{"compound": "hexagonal strontium platinum silver arsenide Sr₂PtAgAs₂", "space_group": "P6̄m2", "system": "(112̄0) facet, 8.7 Å thick film", "method": "PBEsol", "mean distance to the nearest neighbour [Å]": 2.655, "distance between the film's outermost nuclei [Å]": 6.746, "shortest distance between two atoms [Å]": 2.401}
{"compound": "SbI3ClF7", "space_group": "P1", "method": "PBE+D3(BJ)", "mean distance to the nearest neighbour [Å]": 2.050, "lattice constant a [Å]": 6.236, "mean distance from Cl to its nearest neighbour [Å]": 2.327, "mean distance from F to its nearest neighbour [Å]": 1.943}
{"compound": "rhombohedral BaMgC₂O₆", "space_group": "R3̄m", "system": "(112̄0) facet, 10.1 Å thick film", "method": "r2SCAN", "mean distance to the nearest neighbour [Å]": 1.499, "distance between the film's outermost nuclei [Å]": 9.520, "shortest distance between two atoms [Å]": 1.257}
{"compound": "rhombohedral yttrium chloride YCl", "space_group": "R3̄m", "system": "2D slab, 2L", "method": "r2SCAN+D3(BJ)", "mean distance to the nearest neighbour [Å]": 2.765, "height between the outermost atoms [Å]": 15.63, "mean spacing of the layers [Å]": 9.307}